First-principles data

According to HSE06, the point defect W(i) in monoclinic HfO2 (P21/c, No. 14) (net spin 0 μB at charge +4 and 1 μB at charge +3) (remark: the spin is unsure; a lower electronic state was found; an unsure charge correction; such energies were too low in their lab check) has a vertical emission energy for radiative capture of an electron by the defect in charge state +4 of 2.37 eV and a vertical absorption energy for exciting an electron from the defect at charge +3 to the conduction band of 4.33 eV.

According to r²SCAN, the point defect F(O) in cubic Y2O3 (Ia-3, No. 206) (net spin 1 μB at charge 0 and 0 μB at charge -1, in a metastable form at charge -1) (remark: a lower electronic state was found; one charge would lose its carrier to a band; the host also self-traps holes; such energies were too low in their lab check) has a vertical emission energy for radiative capture of a hole by the defect in charge state -1 of 3.97 eV.